At the r2SCAN level, As grain-boundary diffusion in fcc Cu along the Σ5 (210)[001] symmetric tilt boundary (remark: this method missed its lab check) shows an energy of As in the substitutional position above its ground-state configuration there of 0.00 eV, a substitutional arsenic–copper vacancy pair energy relative to the most stable arsenic state there of 0.43 eV and an energy of interstitial or interstitialcy As above the most favourable As configuration there of 0.31 eV.